Computed values

formula & space group & method & remark & heat of formation [eV per atom] & observed \\
\hline
ZrPdAgTl & F-43m & SevenNet-0 (machine-learned potential) & - & -0.22 & - \\
cubic Ir1 Ti3 & Fm-3m, #225 & GGA-PBEsol & not the ground state & -0.54 & - \\
triclinic Bi5 O14 Sb3 & P-1, #2 & GGA-PBEsol & - & -1.32 & - \\
K2In & P6/mmm & AM05 & - & 0.04 & - \\
orthorhombic Ge1 In2 La2 & Cmcm, #63 & GGA-PBEsol & - & -0.64 & - \\
tetragonal Au4 Cu4 Ru1 & I4/mmm, #139 & HSE & - & 0.12 & - \\
monoclinic Hf1 N2 Zr1 & C2/m, #12 & PET-OMAD-S (machine-learned potential) & - & -1.97 & - \\
PuI3 & P63/m & r²SCAN & doubtful: it includes the strain energy of another functional's geometry & -1.54 & PuI3 (Cmcm): formation enthalpy = -133 kcal/mol, or -1.44 eV/atom (298 K) \\
tetragonal Al1 In1 Mn2 & P4/mmm, #123 & GGA-PBEsol & - & 0.06 & - \\
orthorhombic Au2 Cd1 Ge1 S4 & Pmn2$_{1}$, #31 & PET-OMat-S (machine-learned potential) & - & -0.25 & - \\
tetragonal Ga1 Ni2 W1 & P4/mmm, #123 & MACE-MPA-0 (machine-learned potential) & - & -0.18 & - \\
cubic Hf1 Ir1 Li1 Sn1 & F-43m, #216 & r²SCAN & - & -0.81 & - \\